Simulation summary

cubic SrYB12 (space group Fm-3m) was studied in DFT (r2SCAN), where its mean imaginary part of the interband dielectric function from 800 to 2500 nm equals 8.9.